| crystal | symmetry | method | polycrystalline longitudinal sound velocity [km/s] | speed of sound (shear waves, polycrystal) [km/s] | Debye temperature from elastic constants [K] | observed |
|---|---|---|---|---|---|---|
| open-framework Si (Si24) | Cmcm | PBE | 8.157 | 4.742 | 559.2 | Si (Fd-3m): longitudinal speed of sound = 8429 m/s, transverse speed of sound = 5.35 km/s (298 K, isotropic average from elastic moduli); Si (cubic, Fd-3m): Debye temperature = 645 K (single crystal) |